Simulation summary

When a Ga atom (bonded to 1 H at 1.54 Å and 3 N at 1.96 to 2.01 Å; bonded to the added H; 0.6 Å into the GaN from the interface at the Ga face (0001) of GaN) at an O vacancy with added H (charge -1; 0.9 Å into the amorphous SiO2 from the interface at the Ga face (0001) of GaN) in a stack of SiO2 on the polar faces of GaN is calculated with DFT-HSE06 (remark: one small model of the interface; atoms move off their sites), the IAO partial charge on Ga in the ground state is 0.64 e. When a Ga atom (bonded to 3 N at 1.99 to 2.03 Å and 1 Si at 2.53 Å; 0.0 Å from the defect's centre; 0.5 Å into the Al0.25Ga0.75N from the interface at the metal face (0001) of Al0.25Ga0.75N) at a Ga dangling bond (backed by three N) (charge -1; 0.5 Å into the Al0.25Ga0.75N from the interface at the metal face (0001) of Al0.25Ga0.75N) in a stack of Si3N4/Al0.25Ga0.75N (polar faces) is calculated with DFT-HSE06 (remark: one small model of the interface; the defect has rebonded away from its first site), the IAO partial charge on Ga in the ground state is 0.56 e.